Computed values

| Compound | Symmetry | System | Theory | Remark | Result |
|---|---|---|---|---|---|
| WO2F | C2/c | T/K = 300 | r²SCAN+U | - | κL 12 W/mK; κL (isotopically pure) 12 W/mK; lattice thermal conductivity at a crystallite size of 100 nm 10 W/mK; lattice contribution to the thermal diffusivity 5.5 mm²/s; heat capacity at constant volume (Cv) 2.18 MJ/(m³ K); heat-capacity-weighted anharmonic phonon linewidth as a percentage of frequency 2.3 |
| ordered BaHf0.5Zr0.5N2 | P4mm | T/K = 300 | r2SCAN | - | κph ∥ a 6.1 W/mK; LTC along the b-axis 6.1 W/mK; κph ∥ c 3.6 W/mK |
| Sc2TiO5 | Cmc21 | T/K = 300 | r2SCAN | - | κL 8.8 W/mK; κL (isotopically pure) 8.9 W/mK; lattice thermal conductivity at a crystallite size of 100 nm 5.7 W/mK; lattice contribution to the thermal diffusivity 3.6 mm²/s; heat capacity at constant volume (Cv) 2.47 MJ/(m³ K); heat-capacity-weighted anharmonic phonon linewidth as a percentage of frequency 2.4 |
| CaZn2Ti2O7 | Imm2 | T/K = 300 | r2SCAN | - | κL 5.6 W/mK; κL (isotopically pure) 5.6 W/mK; lattice thermal conductivity at a crystallite size of 100 nm 4.3 W/mK; lattice contribution to the thermal diffusivity 2.1 mm²/s; heat capacity at constant volume (Cv) 2.71 MJ/(m³ K); heat-capacity-weighted anharmonic phonon linewidth as a percentage of frequency 2.6 |
| Al4C2SeS | I-4 | at 300 K | r2SCAN | - | κph ∥ a 33 W/mK; LTC along the b-axis 33 W/mK; κph ∥ c 35 W/mK |
| HoCrTeO6 | P-31c | at 600 K | r²SCAN+U | - | κL 5.8 W/mK; κL (isotopically pure) 5.8 W/mK; lattice thermal conductivity at a crystallite size of 100 nm 4.3 W/mK; lattice contribution to the thermal diffusivity 1.8 mm²/s; heat capacity at constant volume (Cv) 3.12 MJ/(m³ K); heat-capacity-weighted anharmonic phonon linewidth as a percentage of frequency 1.7 |
| La2TiS5 | Pnma | T/K = 300 | r2SCAN | - | κL 2.1 W/mK; κL (isotopically pure) 2.2 W/mK; lattice thermal conductivity at a crystallite size of 100 nm 1.6 W/mK; lattice contribution to the thermal diffusivity 1.2 mm²/s; heat capacity at constant volume (Cv) 1.80 MJ/(m³ K); heat-capacity-weighted anharmonic phonon linewidth as a percentage of frequency 2.0 |
| CrTi2S6 | C2/m | T/K = 600 | r²SCAN+rVV10 | metallic, and in good metals electrons carry most of the heat; the lattice part leaves out scattering by electrons, so may be too high | κph ∥ a 3.3 W/mK; LTC along the b-axis 6.6 W/mK; κph ∥ c 2.6 W/mK |
| pyrochlore Tl2Pt2O7 | - | T/K = 600 | r2SCAN | - | κL 5.0 W/mK; κL (isotopically pure) 5.0 W/mK; lattice thermal conductivity at a crystallite size of 100 nm 3.2 W/mK; lattice contribution to the thermal diffusivity 1.6 mm²/s; heat capacity at constant volume (Cv) 3.18 MJ/(m³ K); heat-capacity-weighted anharmonic phonon linewidth as a percentage of frequency 2.2 |
| Sc3In3ZrSe8 | R-3m | T/K = 300 | r²SCAN+rVV10 | - | κph ∥ a 1.2 W/mK; LTC along the b-axis 1.2 W/mK; κph ∥ c 0.41 W/mK |
| ScGaO3 | P63cm | T/K = 600 | r2SCAN | - | κL 6.4 W/mK; κL (isotopically pure) 6.5 W/mK; lattice thermal conductivity at a crystallite size of 100 nm 4.8 W/mK; lattice contribution to the thermal diffusivity 1.8 mm²/s; heat capacity at constant volume (Cv) 3.52 MJ/(m³ K); heat-capacity-weighted anharmonic phonon linewidth as a percentage of frequency 4.0 |
| Ru3IrO8 | Immm | T/K = 600 | r2SCAN | - | κph ∥ a 39 W/mK; LTC along the b-axis 25 W/mK; κph ∥ c 22 W/mK |